Q: What does HSE06+D3(BJ) give for ordered SnS0.5Se0.5Te (space group P3m1) (-1% (0001) biaxial strain)?
A: The calculated band gap Eg is 0.0 eV.